{"compound": "Y2OS2", "space_group": "P4/nmm", "method": "TASK", "calculated minimum vertical band gap [eV]": 0.645}
{"compound": "In2Si2O7", "space_group": "Fd-3m", "system": "(001) in-plane biaxial strain of +2%", "method": "revM06", "calculated minimum vertical band gap [eV]": 6.072}
{"compound": "MgSc2GeN4", "space_group": "I-42m", "system": "-1.5% uniaxial strain along [100]", "method": "r2SCAN meta-GGA", "calculated minimum vertical band gap [eV]": 3.521}
{"compound": "C2H9N4O4P", "space_group": "Cc", "method": "DFT-LDA", "calculated minimum vertical band gap [eV]": 4.736}
{"compound": "BaF2", "space_group": "P4/nmm", "system": "-1.5% [110] uniaxial strain", "method": "DFT-LDA", "calculated minimum vertical band gap [eV]": 6.311, "measured": "unstrained BaF2 (fluorite, Fm-3m): smallest direct gap 11.0 eV (single crystal, Γ15-Γ1 interband transition, above exciton peak, reflection spectra)"}
{"compound": "rorisite (CaFCl)", "space_group": "P4/nmm", "system": "+1.2% biaxial strain in the (001) plane", "method": "evGW@r²SCAN", "calculated minimum vertical band gap [eV]": 10.17}
{"compound": "CuK4RbSb2", "space_group": "R-3m", "method": "M06-HF", "calculated minimum vertical band gap [eV]": 5.476}
{"compound": "C10H6Se2", "space_group": "P-1", "system": "at 1.5 gigapascals", "method": "TPSSh", "calculated minimum vertical band gap [eV]": 2.887}
{"compound": "CIN", "space_group": "R3m", "method": "HISS+SOC", "calculated minimum vertical band gap [eV]": 6.159, "directionally averaged hole effective mass (harmonic mean) [m_e]": 1.544}
{"compound": "C18H4F4N4S4", "space_group": "P-1", "system": "at 4.5 gigapascals", "method": "HSE06+D3", "calculated minimum vertical band gap [eV]": 2.065, "directionally averaged hole effective mass (harmonic mean) [m_e]": 1.244}
{"compound": "KLu2NbO6", "space_group": "P21/c", "method": "optB86b-vdW", "calculated minimum vertical band gap [eV]": 3.406}
{"compound": "ordered Ga0.5In0.5P0.625As0.375", "space_group": "Pmm2", "method": "HSE06 hybrid DFT", "calculated minimum vertical band gap [eV]": 1.289}